## amorphous Al64Hf15Zr11Y10 oxide
DFT-r2SCAN results
remark: a learned potential made the glass
static dielectric constant: 12.6

## amorphous Se-Ge-Sb (25 at.% Ge and 9 at.% Sb, balance Se)
DFT-r2SCAN results
remark: a learned potential made the glass
static dielectric constant: 9.36

## amorphous ZrYON (24.1 at.% Zr, 13.6 at.% Y, 49.9 at.% O and 12.5 at.% N)
DFT-r2SCAN results
remark: a learned potential made the glass
static dielectric constant: 23.6

## amorphous Ga37Zn33In30 oxide
DFT-r2SCAN results
remark: a learned potential made the glass
static dielectric constant: 13.1

## amorphous IGO (In:Ga = 52:48)
DFT-r2SCAN results
remark: a learned potential made the glass
static dielectric constant: 14.2

## amorphous SiZrON (33 at.% Si, 2.5 at.% Zr, 51.6 at.% O and 12.9 at.% N)
DFT-r2SCAN results
remark: a learned potential made the glass
static dielectric constant: 5.33

## amorphous tantalum aluminum oxide (Ta0.66Al0.34O2.16)
DFT-r2SCAN results
remark: a learned potential made the glass
static dielectric constant: 15.3

## a-Zr-Hf-La-O-N (cation ratio Zr:Hf:La = 58:27:15, N/(N+O) = 0.28)
DFT-r2SCAN results
remark: a learned potential made the glass
static dielectric constant: 26.6

## amorphous Se-Ge-Ga-As (25 at.% Ge, 18 at.% Ga and 14 at.% As, balance Se)
DFT-r2SCAN results
remark: a learned potential made the glass
static dielectric constant: 17.2

## amorphous Si59Na21P13Ge7 oxide
DFT-r2SCAN results
remark: a learned potential made the glass
static dielectric constant: 4.84

## amorphous Se-Ge-Te (38 at.% Ge and 22 at.% Te, balance Se)
DFT-r2SCAN results
remark: a learned potential made the glass
static dielectric constant: 14.4

## amorphous Ti-doped HfO2 (18 cation % Ti)
DFT-r2SCAN results
remark: a learned potential made the glass
static dielectric constant: 20.7

## amorphous silicon zinc strontium oxide (Si0.54Zn0.34Sr0.12O1.54)
DFT-r2SCAN results
remark: a learned potential made the glass
static dielectric constant: 7.24

## amorphous Ti-Si-Te-O (cation ratio Ti:Si:Te = 60:33:7)
DFT-r2SCAN results
remark: a learned potential made the glass
static dielectric constant: 13.7

## amorphous Si50Al29B21 oxide
DFT-r2SCAN results
remark: a learned potential made the glass
static dielectric constant: 4.63

## amorphous HfAlSiON (18.6 at.% Hf, 14.5 at.% Al, 4.1 at.% Si, 54.7 at.% O and 8.2 at.% N)
DFT-r2SCAN results
remark: a learned potential made the glass
static dielectric constant: 14.4

## amorphous Zr65Ti35 oxide
DFT-r2SCAN results
remark: a learned potential made the glass
static dielectric constant: 25.3

## amorphous gallium indium zirconium oxide (Ga0.4In0.31Zr0.29O1.645)
DFT-r2SCAN results
remark: a learned potential made the glass
static dielectric constant: 15.6

## amorphous Ge45As22Se33
DFT-r2SCAN results
remark: a learned potential made the glass
static dielectric constant: 18.8

## amorphous Hf54Si33Al13 oxynitride with 17% N
DFT-r2SCAN results
remark: a learned potential made the glass
static dielectric constant: 13.2

## amorphous Al21Te79 oxide
DFT-r2SCAN results
remark: a learned potential made the glass
static dielectric constant: 18.8

## amorphous Se-Si-Te (33 at.% Si and 6 at.% Te, balance Se)
DFT-r2SCAN results
remark: a learned potential made the glass
static dielectric constant: 6.13

## amorphous In56Hf28Zn16 oxide
DFT-r2SCAN results
remark: a learned potential made the glass
static dielectric constant: 18.4

## amorphous Ti52Ta30Al18 oxide
DFT-r2SCAN results
remark: a learned potential made the glass
static dielectric constant: 21.2